Computed values

PBE0-D3(BJ)//ωB97X-D3(BJ) run on the gas-phase ligand exchange CuCl + AlI3 → CuI + AlClI2 (remark: not checked against measurements) finished: reaction enthalpy at 298 K = -51.4 kJ/mol
ωB97M(2)//PBE0-D3(BJ) run on the gas-phase reaction SiMe(OMe)3 + H2O → SiMe(OH)(OMe)2 + MeOH (remark: not checked against measurements) finished: reaction enthalpy at 298 K = 1.9 kJ/mol
CCSD(T)//PBE0-D3(BJ) run on gas-phase reaction Y(NEtMe)3 → YH(NEtMe)2 + MeN=CHMe (remark: not checked against measurements) finished: reaction enthalpy at 298 K = 175.7 kJ/mol
optB88-vdW//PBE0-D3(BJ) run on gas-phase reaction CH2C(NH2)NH2 → CH2CNH2 + NH2 (remark: not checked against measurements) finished: reaction enthalpy at 298 K = 408.6 kJ/mol
CCSD(T)//PBE0-D3(BJ) run on gas-phase reaction cyclo[C(CH2CH3)(SiCl3)CHCHCHCH] → cyclo[C(CHCH3)CHCHCHCH] + SiHCl3 (remark: not checked against measurements) finished: reaction enthalpy at 298 K = 117.6 kJ/mol
optB88-vdW//PBE0-D3(BJ) run on gas-phase reaction Zn(N(CH3)2)(C2H5) → Zn(C2H5) + N(CH3)2 (remark: not checked against measurements) finished: reaction enthalpy at 298 K = 260.3 kJ/mol
PBE0-D3(BJ) run on the gas-phase reaction GeH3(OSiMe3) → GeH2 + SiMe3(OH) (remark: not checked against measurements) finished: reaction enthalpy at 298 K = 184.6 kJ/mol, reaction entropy at 298 K and 1 bar = 148 J/(mol K)
PW6B95-D3(BJ)//ωB97X-D3(BJ) run on the gas-phase ligand exchange RhCl3 + Al(C2H5)3 → Rh(C2H5)Cl2 + Al(C2H5)2Cl (remark: not checked against measurements; a ground state's spin is unsure) finished: reaction enthalpy at 298 K = -202.2 kJ/mol